crystal, symmetry, case, functional, remark, result
gaseous Ir(EtCp)(CO)2, -, name: dicarbonyl(ethylcyclopentadienyl)iridium, G0W0@ωB97X-D3(BJ)//ωB97X-D3(BJ), not checked against measurements, "binding energy of occupied level 19 counted down from the HOMO, degenerate levels counted once 18.4 eV; binding energy of occupied level 20 counted down from the HOMO, degenerate levels counted once 18.6 eV; binding energy of occupied level 21 counted down from the HOMO, degenerate levels counted once 18.9 eV; binding energy of occupied level 22 counted down from the HOMO, degenerate levels counted once 20.8 eV; binding energy of occupied level 23 counted down from the HOMO, degenerate levels counted once 23.0 eV; binding energy of occupied level 24 counted down from the HOMO, degenerate levels counted once 25.0 eV"
gas-phase oxidative addition Rh(EtCp) + PH3 → RhH(EtCp)(PH2), -, -, CCSD(T)//ωB97X-D3(BJ), the same calculation in ωB97M-V missed its lab check on transition metals' reaction enthalpies, enthalpy change of the reaction at 298 K -218.2 kJ mol⁻¹
α-cristobalite SiO2(101) with 4.9 single silanols per nm², -, "etch step (*O)3SiF + HF(g) → (*O)2SiF2 + *OH (HF breaking the Si-O back bond; biaxially strained by +4%), 1.76 nm² cell", rev-vdW-DF2//r2SCAN+rVV10, not checked against measurements, reactant adsorption energy (negative if bound) -0.73 eV; product energy relative to the separated reactants -0.23 eV; ΔE_r for the best of the sites examined (separated reactants to product) -0.41 eV
α-Al2O3, R-3c, "Ca on Al's site next to Si on Al's site, charge +2, spin 1, about C1 symmetry, nucleus: O with 4 Al at 1.88 to 2.15 Å and 1 O at 2.13 Å, 7.14 Å from the atom with the most spin", r2SCAN on HSE06 geometries, in a test radical the isotropic part was over 25% off the all-electron value, isotropic ¹⁷O hyperfine constant A_iso -38.6 MHz; anisotropic part b of the ¹⁷O hyperfine interaction (A∥ = a_iso + 2b) -36.7 MHz
"initially bare cubic TaN(100), then modified (N replaced by 3 Cl: 2.6 per nm²)", -, "recoil ejection of Cl from the surface, kick along the outward normal to the Cl atom, which has 1 Cl-Ta bond to the surface and is outermost, 0.77 nm² cell at 0 K, one trajectory after a recoil of 4.493 eV", r2SCAN molecular dynamics, -, upward displacement of the Cl atom at 10.61 fs 0.50 Å; upward displacement of the Cl atom at 23.95 fs 1.03 Å; upward displacement of the Cl atom at 40.26 fs 1.55 Å; upward displacement of the Cl atom at 59.91 fs 2.05 Å; upward displacement of the Cl atom at 82.36 fs 2.55 Å
gas-phase dissociative electron attachment e⁻ + Ru(CO)2(tBu-dad) → Ru(CO)(tBu-dad)⁻ + CO, -, "tBu-dad: 1,4-di-tert-butyl-1,4-diazabutadiene", B2GP-PLYP-D3(BJ)//ωB97X-D3(BJ), not checked against measurements; a ground state's spin is unsure, thermochemical threshold at 0 K 1.00 eV
interstitial O in the subsurface of Ni/Si-terminated NiSi(010), -, "axes b < a < c, O adlayer of 10.4 atoms/nm² (6 per cell), minimum-energy site ≤ 2.15 Å deep for the most weakly bound atom, with the rest left on the surface", RPBE on rescaled rev-vdW-DF2 geometries, "the same calculation in rev-vdW-DF2 missed its lab check on pure metals; a whole plane shifted sideways, so it may depend on the slab's size; metastable, as a structure with another adatom moved lies lower", energy difference ΔE with respect to O at the surface adsorption site 1.48 eV
Ga_Al defect near the interface between amorphous Al2O3 and the amorphous InGa3Zn2O8 beneath it, -, "at a depth of 0.2 Å in amorphous InGa3Zn2O8 from interface 1, 5-fold coordinated by O", DFT-HSE06, one site in one model, "total spin moment in charge state 0 0.00 μB; minimum bond length at the Ga atom (Ga–O bond), charge state 0 1.812 Å; IAO partial charge on Ga (charge state 0) 1.12 e"